{"compound": "titanium oxyfluoride", "space_group": "#65", "system": "constrained to the NbOF2 lattice", "method": "r²SCAN", "nearest-neighbor distance averaged over all atoms [angstrom]": 1.981, "average of the 6 shortest interatomic distances from the Ti site [angstrom]": 2.001}
{"compound": "InAl3PBi3", "space_group": "Pmm2", "system": "on the lattice of InGa3PBi3", "method": "r²SCAN", "nearest-neighbor distance averaged over all atoms [angstrom]": 2.611}
{"compound": "In5Ga2SbN8", "space_group": "P3m1", "system": "on the lattice of In5Ga2AlN8", "method": "r²SCAN", "nearest-neighbor distance averaged over all atoms [angstrom]": 2.042, "average of the 4 shortest interatomic distances from the Sb site [angstrom]": 2.222}
{"compound": "NbSn2S5Se", "space_group": "#156", "system": "under uniaxial strain of -2.25% in the [11-20] direction, other dimensions fixed", "method": "r2SCAN+rVV10", "nearest-neighbor distance averaged over all atoms [angstrom]": 2.535, "shortest S–X distance (X in the first shell) [angstrom]": 2.495, "longest S bond length in the first coordination shell [angstrom]": 2.559}
{"compound": "SrCu2O3", "space_group": "Cmmm", "system": "+3.6% shear strain between [001] and [010]", "method": "r²SCAN", "nearest-neighbor distance averaged over all atoms [angstrom]": 2.014, "shortest O–X distance (X in the first shell) [angstrom]": 1.895, "longest O bond length in the first coordination shell [angstrom]": 1.967}
{"compound": "Lu2S3", "space_group": "Pnma", "system": "on the lattice of Sb2S3", "method": "rev-vdW-DF2", "nearest-neighbor distance averaged over all atoms [angstrom]": 2.739, "mean first-shell distance ⟨R⟩ for the Lu site [angstrom]": 2.781}
{"compound": "Hf4CuNi3Ge8", "space_group": "#121", "system": "constrained to the Hf4CuAg3Ge8 lattice", "method": "r²SCAN", "nearest-neighbor distance averaged over all atoms [angstrom]": 2.596, "average of the 8 shortest interatomic distances from the Ni site [angstrom]": 2.557}
{"compound": "BaSrAu3Pb4As", "space_group": "#25", "system": "constrained to the BaSrAu3Al4As lattice", "method": "r²SCAN", "nearest-neighbor distance averaged over all atoms [angstrom]": 2.748, "mean first-shell distance ⟨R⟩ for the Pb site [angstrom]": 2.649}
{"compound": "SrAu2Zn2", "space_group": "#129", "system": "constrained to the SrAu2Al2 lattice", "method": "r²SCAN", "nearest-neighbor distance averaged over all atoms [angstrom]": 2.758, "mean first-shell distance ⟨R⟩ for the Zn site [angstrom]": 2.615}
{"compound": "Ga7AlAs2Sb6", "space_group": "#6", "system": "(001) plane strained biaxially by +2.4%, remaining dimensions unchanged", "method": "r²SCAN", "nearest-neighbor distance averaged over all atoms [angstrom]": 2.606, "shortest Sb–X distance (X in the first shell) [angstrom]": 2.648, "longest Sb bond length in the first coordination shell [angstrom]": 2.727}
{"compound": "RuPt", "space_group": "Pm-3m", "system": "on the lattice of RuAl", "method": "r²SCAN", "nearest-neighbor distance averaged over all atoms [angstrom]": 2.583, "average of the 8 shortest interatomic distances from the Pt site [angstrom]": 2.583}
{"compound": "Ta2IrAl5", "space_group": "#12", "system": "under uniaxial strain of +3.6% in the [010] direction, other dimensions fixed", "method": "r²SCAN", "nearest-neighbor distance averaged over all atoms [angstrom]": 2.760, "shortest Al–X distance (X in the first shell) [angstrom]": 2.760, "longest Al bond length in the first coordination shell [angstrom]": 2.907}
{"compound": "AlPd6Te", "space_group": "#123", "system": "constrained to the ScPd6Te lattice", "method": "r²SCAN", "nearest-neighbor distance averaged over all atoms [angstrom]": 2.772, "average of the 12 shortest interatomic distances from the Al site [angstrom]": 2.778}
{"compound": "Hg2Be3Se3Te2", "space_group": "#8", "system": "under uniaxial strain of +2% in the [010] direction, other dimensions fixed", "method": "HSE", "nearest-neighbor distance averaged over all atoms [angstrom]": 2.380, "shortest Be–X distance (X in the first shell) [angstrom]": 2.212, "longest Be bond length in the first coordination shell [angstrom]": 2.496}
{"compound": "ordered Sn0.5Ge0.5", "space_group": "#12", "system": "(001) plane strained biaxially by +1.6%, remaining dimensions unchanged", "method": "r²SCAN", "nearest-neighbor distance averaged over all atoms [angstrom]": 2.587, "shortest Sn–X distance (X in the first shell) [angstrom]": 2.682, "longest Sn bond length in the first coordination shell [angstrom]": 2.855}
{"compound": "Nb2Ru5Al", "space_group": "#47", "system": "constrained to the Nb2Ru5Co lattice", "method": "r²SCAN", "nearest-neighbor distance averaged over all atoms [angstrom]": 2.677, "average of the 12 shortest interatomic distances from the Al site [angstrom]": 2.732}